Calculated properties

formula  symmetry  system  functional  remark  result
gas-phase dissociative electron attachment e⁻ + ZnCl(dmae) → Zn(dmae)⁻ (rearranged) + Cl  -  dmae: 2-dimethylaminoethoxo  PBE0-D3(BJ)//ωB97X-D3(BJ)  not checked against measurements  thermochemical threshold energy at 0 K 3.47 eV
monoclinic HfO2  P21/c, monoclinic  W(Hf)–C(O), net charge -2, oxygen site of coordination number 4, defect symmetry C1  RPBE at r²SCAN's lattice  -  bond length C-W (at the defect) 1.999 Å
amorphous InGaZnO4 with a low mass density of 5.24 g cm⁻³  -  In atom (bonded to 6 O; to 5 O without the defect; 1.99 Å from the defect) at an O vacancy (charge +2; the missing O was bonded to 2 In and 1 Zn; nearest metals In at 2.0 Å, In at 2.1 Å, Zn at 2.3 Å, Ga at 3.1 Å and Zn at 3.2 Å)  LAK on r²SCAN geometries  such values missed their lab check, which had only other elements; a learned potential made the glass; includes a lasting rearrangement of the glass  quadrupole coupling C_Q of ¹¹⁵In 341 MHz
wurtzite AlN with B on 8.33% of the cation sites  -  (0001) film at +2% biaxial strain, one quasi-random Al44B4N48 cell  r²SCAN  not checked against measurements  static permittivity perpendicular to c (at fixed strain) 8.75; static permittivity along c (at fixed strain) 9.95
N on S's site beside a vacancy of S across the layer in free-standing monolayer 2H-WS2  -  -  r²SCAN+rVV10  not checked against measurements  binding energy (positive if they attract) (between neutral defects) 0.46 eV
Mo3 Si1  Pm-3n, cubic  (110)-oriented surface, outer planes as cut: Mo2/Mo2/Si2/Mo2 at depths of 0.0/0.9/1.7/2.6 Å  optB88-vdW//rev-vdW-DF2  not checked against measurements  work function 4.85 eV
ionizing collision of an electron with a free InHBr2 molecule producing InBr2 + H⁺ + 2e  -  -  CCSD(T)//ωB97X-D3(BJ)  not checked against measurements  thermochemical threshold energy at 0 K 16.40 eV
a-InGaZnO (In:Ga:Zn = 2:1:1)  -  In atom (bonded to 6 O at 2.06 to 2.21 Å), pristine structure from quench run 4  r²SCAN with semicore states  such values missed their lab check, which had only other elements; a learned potential made the glass  quadrupole coupling C_Q of ¹¹⁵In -156 MHz
monocation [Ru(C7H3NO4)(H2O)3]⁺ in water solution  -  distorted octahedral, doublet, ligand bound by 2 carboxyl O and 1 ring N; ligand, in any protonation state: dipicolinate  ωB97M-V/SMD//B3LYP-D4 with no outer waters  -  Wiberg bond order from Ru to the ligand's ring N 0.53; Wiberg bond order from Ru to the ligand's carboxyl O 0.47; lowest Wiberg bond order from Ru to water 0.28; highest Wiberg bond order from Ru to water 0.35
the reaction MoOCl4* + Al* → MoOCl3* + AlCl* on Mo(110)  -  -  r²SCAN+rVV10//rev-vdW-DF2  this method puts whole depositions too far uphill  reaction energy (each species adsorbed separately) -0.75 eV
Al impurity at the hcp Ru (10-13)[1-210] symmetric tilt GB  -  solute in place of Ru, solute density per area 4.5 nm⁻²  LAK + Landauer transport  the same calculation in r2SCAN missed its lab check on pure metals' clean boundaries; may not be converged  specific resistance added to the clean boundary's 0.337 fΩ m²; specific resistance 0.655 fΩ m²; mean electron reflection probability 53.7 %; Landauer conductance per area 0.8190 ×10¹⁵ S/m²
B1 N1  F-43m, cubic  V(N)–V(B), charge +1, spin 1/2, about Cs symmetry, nucleus: N with 3 B at 1.47 to 1.50 Å, 2.74 Å from the atom with the most spin, mean of 2 alike  HSE  -  principal ¹⁴N hyperfine value (smallest in size) 7.52 MHz; principal ¹⁴N hyperfine value (middle in size) 7.58 MHz; principal ¹⁴N hyperfine value (largest in size) 23.3 MHz; core-polarization part of the isotropic ¹⁴N hyperfine coupling -4.92 MHz